- TaNb₃Mn₂ (Fmm2): PBEsol density of states within about 0.4 eV of the Fermi level 1.271 states/eV per atom, spin polarisation near the Fermi level 0.75 %, shear modulus (Hill average) 35.15 GPa, Young's modulus (Hill average) 99.57 GPa, highest zone-centre vibration of the computed cell 280.8 cm⁻¹, largest spin moment on one atom 0.498 μB
- Ge₄Te₄SSe₃ (Cm): TM density of states within about 0.4 eV of the Fermi level 0.411 states/eV per atom